formula; symmetry; functional; result
Sc4Mg3Ag; P4/mmm; DFT (r2SCAN); "number of electrons in occupied 3d states per Sc atom 2.0; Sc 3d-band center vs. E_F (occupied states) -1.06 eV; number of electrons in occupied 4d states per Ag atom 9.7; Ag 4d-band center vs. E_F (occupied states) -5.31 eV"
C12H12Cl2N2Pt; C2/c; r2SCAN+rVV10; "number of electrons in occupied 2p states per C atom 2.8; centroid of the occupied C 2p PDOS (E_VBM = 0) -5.16 eV; number of electrons in occupied 3p states per Cl atom 5.5; centroid of the occupied Cl 3p PDOS (E_VBM = 0) -1.95 eV"
Pd4CuAl; Cmmm; DFT (r2SCAN); "number of electrons in occupied 4d states per Pd atom 9.4; Pd 4d-band center vs. E_F (occupied states) -2.84 eV; number of electrons in occupied 3d states per Cu atom 9.7; Cu 3d-band center vs. E_F (occupied states) -2.43 eV; number of electrons in occupied 3p states per Al atom 2.0; Al 3p-band center vs. E_F (occupied states) -4.18 eV"
TaSi2; I4/mmm; DFT (r2SCAN); "number of electrons in occupied 5d states per Ta atom 4.4; Ta 5d-band center vs. E_F (occupied states) -2.49 eV; number of electrons in occupied 3p states per Si atom 2.7; Si 3p-band center vs. E_F (occupied states) -3.82 eV"
LiLa2Ir4Ge3; P-4m2; DFT (r2SCAN); "number of electrons in occupied 5d states per La atom 2.1; La 5d-band center vs. E_F (occupied states) -3.04 eV; number of electrons in occupied 4f states per La atom 0.2; La 4f-band center vs. E_F (occupied states) -2.08 eV; number of electrons in occupied 5d states per Ir atom 8.1; Ir 5d-band center vs. E_F (occupied states) -2.82 eV"
BaPtBi2; Cmcm; r2SCAN+rVV10; "number of electrons in occupied 5p states per Ba atom 6.0; Ba 5p-band center vs. E_F (occupied states) -14.11 eV; number of electrons in occupied 5d states per Pt atom 9.2; Pt 5d-band center vs. E_F (occupied states) -3.33 eV; number of electrons in occupied 6s states per Bi atom 1.8; Bi 6s-band center vs. E_F (occupied states) -11.19 eV"
MgPtGa4; Cmcm; DFT (r2SCAN); "number of electrons in occupied 5d states per Pt atom 9.0; Pt 5d-band center vs. E_F (occupied states) -4.29 eV; number of electrons in occupied 4s states per Ga atom 1.2; Ga 4s-band center vs. E_F (occupied states) -6.45 eV; number of electrons in occupied 4p states per Ga atom 2.2; Ga 4p-band center vs. E_F (occupied states) -3.90 eV"
Lu3Pd4; R-3; DFT (r2SCAN); "number of electrons in occupied 5d states per Lu atom 2.0; Lu 5d-band center vs. E_F (occupied states) -2.85 eV; number of electrons in occupied 4f states per Lu atom 14; Lu 4f-band center vs. E_F (occupied states) -5.06 eV; number of electrons in occupied 4d states per Pd atom 9.3; Pd 4d-band center vs. E_F (occupied states) -3.46 eV"